GFN1-xTB (tight binding) predicts that α-silicon nitride (biaxial ε$_{∥}$ = +1.6%, (0001) plane) has an energy difference ΔE with respect to the unstrained lattice of 6.339 meV/atom and an average in-plane stress (tensile positive) of 5.526 GPa.
PBE+D3(BJ) gives LuNbP$_{2}$I$_{2}$ (space group Pm) (biaxial ε$_{∥}$ = +3%, (100) plane) an energy difference ΔE with respect to the unstrained lattice of 13.29 meV/atom and an average in-plane stress (tensile positive) of 2.651 GPa.
MEAM (force field) gives CoCu$_{2}$ (space group I4/mmm) (+1.2% shear, axes [001] and [100]) an energy difference ΔE with respect to the unstrained lattice of 0.417 meV/atom and a shear stress of 0.951 GPa.
MACE-MPA-0 (machine-learned potential) gives RuAl2 (space group I4/mmm) (-1.5% uniaxial strain along [100]) an energy difference ΔE with respect to the unstrained lattice of 2.085 meV/atom and a uniaxial stress (tension positive) of -3.311 GPa.
GFN1-xTB (tight binding) predicts that rutile titanium dioxide (+4.5% shear, axes [100] and [001]) has an energy difference ΔE with respect to the unstrained lattice of 5.992 meV/atom and a shear stress of 4.601 GPa.
GFN1-xTB (tight binding) predicts that Co3NiSi8 (space group C2/m) (-0.5% uniaxial strain along [010]) has an energy difference ΔE with respect to the unstrained lattice of 0.110 meV/atom and a uniaxial stress (tension positive) of -0.543 GPa.
GFN1-xTB (tight binding) gives 2H-silicon carbide (space group P6$_{3}$mc) (biaxial ε$_{∥}$ = -2%, (0001) plane) an energy difference ΔE with respect to the unstrained lattice of 14.39 meV/atom and an average in-plane stress (tensile positive) of -10.49 GPa.
CHGNet 0.3.0 (machine-learned potential) gives Sn$_{3}$Si$_{4}$Ge$_{7}$ (space group R3m) ((0001) in-plane biaxial strain of +1.5%, no out-of-plane cell relaxation) (remark: doubtful: it relaxed to a cell whose proportions differ from the given one's by over 8%) an energy difference ΔE with respect to the unstrained lattice of 3.506 meV/atom and an average in-plane stress (tensile positive) of 1.442 GPa.